DFT results

germanium (100)-(2×1) surface with one OH group and one hydrogen atom per dimer and the groups lined up on one side of the row, band of the Ge-H stretch of GeH bonded to three Ge (3 modes per cell) at the reacting site before the step O-H* + HfCl4 → O-HfCl3* + HCl, slab model with a cell area of 1.3 nm² by PBEsol (remark: not checked against measurements; rough, from few k-points) -> infrared intensity per cell, sum of the two in-plane polarizations 110 km/mol
fluorinated α-Al2O3(0001), with 15.3 bridging F per nm², band of the Al-F stretch of F bonded to two Al (mixed with the skeletal bend at Al bonded to three F and three O; motion of the slab's own bonds; 20 modes per cell), slab model with a cell area of 1.4 nm² by PBEsol (remark: not checked against measurements) -> absolute IR intensity A per cell (E-field perpendicular to the surface) 0.0 km/mol